First-principles data

crystal; symmetry; case; theory; theoretical band-gap energy [eV]
triclinic MgGe₂O₅; P-1; -; evGW0@r2SCAN; 5.51
Pb2RuTaO6; P4/mmm; at 5 GPa; DFT-LDA; 0.00
La2CdZnAs2O2; P-4m2; -; HSE; 1.71
SrAuAs; P-6m2; +1.2% biaxial strain in the (0001) plane; HSE03+SOC; 0.00
tetragonal GeCO₄; I-4; -; QSGW; 9.34
monoclinic TlRbLi₂TeSe; Pm; +3% equibiaxial strain in (001); r²SCAN; 1.79
tetragonal xenon difluoride; I4/mmm; ε_[001] = -0.75%, uniaxial; r2SCAN+D3(BJ); 3.19
TiTa5Ge3; R3; -; HSE; 0.00